DFT results

Formula  Method  Remark  Result
MoO2F2* + AlH3* → AlH3F* + MoO2F* on Mo(110)  harmonic transition-state theory on RPBE//rev-vdW-DF2  a much lower path may exist; DFT didn't follow the whole path; a reactant or product has no intact minimum  log10 of the forward rate coefficient in s⁻¹ per surface site at 200 °C, for unit coverages of the reactants -3.5; log10 of the forward rate coefficient in s⁻¹ per surface site at 300 °C, for unit coverages of the reactants -0.7; log10 of the forward rate coefficient in s⁻¹ per surface site at 400 °C, for unit coverages of the reactants 1.2
*CH2CCC + *O → *CHCCC + *OH on Ru(0001)  harmonic transition-state theory on rev-vdW-DF2  this method missed its lab check on barriers  log10 of the forward rate coefficient in s⁻¹ per surface site at 200 °C, for unit coverages of the reactants -3.4; log10 of the forward rate coefficient in s⁻¹ per surface site at 300 °C, for unit coverages of the reactants -0.4; log10 of the forward rate coefficient in s⁻¹ per surface site at 400 °C, for unit coverages of the reactants 1.7; log10 of the reverse rate constant in s⁻¹ at 300 °C, per site at unit coverages 3.9